the reaction SiH2Cl2* → SiH2Cl* + Cl* on Mo(321) / optB88-vdW//rev-vdW-DF2 (remark: not checked against measurements) / energy change of the surface reaction, each species adsorbed on its own: -3.27 eV
a-SiO₂ with an OH site density of 4.1 sites/nm², reaction Ru(acac)2(CO)2 → Ru(acac)2(CO)* + CO (Ru(acac)2(CO)2 = bis(acetylacetonato)dicarbonylruthenium) at a full inhibitor layer of bis(dimethylamino)dimethylsilane (bound by SiMe2(NMe2)2 + H* → SiC4H12N* + C2H7N; 2.1 per nm²), less one molecule per cell,, 1.45 nm² supercell / optB88-vdW//r2SCAN+rVV10 (remark: not checked against measurements; one patch of a glass that a learned potential made; the reference layer relaxed to a lower form; the slab has a lower form) / reaction energy to the adsorbed products, relative to the separated reactants: 0.21 eV / overall reaction energy, separated reactants to separated products: 0.52 eV
CCCC* → 2 C2* on Al-terminated Al₃Ti(110) / RPBE//rev-vdW-DF2 (remark: not checked against measurements) / energy change of the surface reaction, each species adsorbed on its own: 0.03 eV
amorphous InGaZnO₄ with a surface OH concentration of 6.9 × 10¹⁴ cm⁻², etch step *Ga + *OH + HF(g) + NH3(g) → *Ga-F + H2O(g) + NH3(g) (HF turning OH into H2O, with NH3 as the proton's relay, with its F going to Ga), 1.16 nm² surface cell / rev-vdW-DF2//r2SCAN+rVV10 (remark: not checked against measurements; one patch of a glass that a learned potential made; the product is barely a minimum; the surface is metastable, as it has a lower form) / E(adsorbed products) − E(separated reactants): -1.56 eV / E_des of both gaseous products: 1.20 eV
CH₃C(ads) → CH₂C(ads) + H(ads) on Si-terminated C54-phase TiSi₂(111) / RPBE//rev-vdW-DF2 (remark: not checked against measurements) / energy change of the surface reaction, each species adsorbed on its own: 0.30 eV
Ru(cyclo[CCHCHCHCHCH])(chd)* dissociation on Ru(0001) (forming Ru(chd)* + cyclo[CCHCHCHCHCH]*), chd: 1,3-cyclohexadiene / rev-vdW-DF2 (remark: this method puts whole depositions too far uphill) / energy change of the surface reaction, each species adsorbed on its own: 0.24 eV
reaction C2* → 2 C* on Si-terminated hexagonal MoSi2(10-11) / RPBE//rev-vdW-DF2 (remark: not checked against measurements) / energy change of the surface reaction, each species adsorbed on its own: -0.62 eV
bare W(110), reaction Mo(cht)(CO)3 → Mo(cht)(CO)2* + CO* (Mo(cht)(CO)3 = tricarbonyl(cycloheptatriene)molybdenum) at a full inhibitor layer of acetylacetone (enol) (bound by Hacac → C5H7O2* + ½ H2; 2.7 per nm²), 1.48 nm² cell / optB88-vdW//r2SCAN+rVV10 (remark: not checked against measurements; other bonds change too) / reaction energy to the adsorbed products, relative to the separated reactants: -0.55 eV